Simulation summary

Experiment gives TlI (Cmcm) an electron affinity of 3 eV (p-type). With HSE06@PBE, we obtain for a sheet of TlI (Cmcm) (4 layers) an electron affinity of 2.81 eV.